DFT results

Within r²SCAN, Si on Ga's site with added H near the interface of Si3N4 on the polar faces of GaN (5.9 Å into the GaN from interface 1, the Ga face, (0001), of GaN against Si3N4) (remark: one site in one model; the passivant doesn't stay bonded at the defect; this method missed its lab check) is found to have a relaxed N-H bond length, charge +2 of 1.014 Å, an ω_e of the N-H stretch, charge state +2 of 3483 cm⁻¹, a N-H stretching-mode wavenumber including anharmonicity, charge state +2 of 3329 cm⁻¹, a harmonic N-D bond-stretching wavenumber, charge state q = +2 of 2545 cm⁻¹ and an anharmonic N-D stretching frequency, charge state +2 of 2462 cm⁻¹. Within r²SCAN, an N dangling bond (backed by three Ga) with added H near the interface of HfO2 on GaN(0001) (1.2 Å into the GaN from interface 2, the N face, (000-1), of GaN against HfO2) (remark: one site in one model; this method missed its lab check) is found to have a relaxed N-H bond length, charge 0 of 1.025 Å, an ω_e of the N-H stretch, charge state 0 of 3347 cm⁻¹, a N-H stretching-mode wavenumber including anharmonicity, charge state 0 of 3175 cm⁻¹, a harmonic N-D bond-stretching wavenumber, charge state q = 0 of 2446 cm⁻¹ and an anharmonic N-D stretching frequency, charge state 0 of 2353 cm⁻¹.